compound & system & functional & Nb-N distance (bond that the reaction breaks) [Å] & Nb-N Mayer bond order (bond that the reaction breaks) & H-N distance (bond that the reaction breaks) [Å] & H-N Mayer bond order (bond that the reaction breaks) & Nb-N distance (bond that the reaction forms) [Å] & Nb-N Mayer bond order (bond that the reaction forms) \\
\hline
product complex of the gas-phase protolysis Nb((CH3)3CN)(N(CH3)2)3 + (CH3)3CNH2 → Nb((CH3)3CNH)((CH3)3CN)(N(CH3)2)2 + HN(CH3)2 & multiplicity = 1 & ωB97X-D3(BJ) & 2.52 & 0.25 & 2.81 & 0.00 & 2.06 & 0.88 \\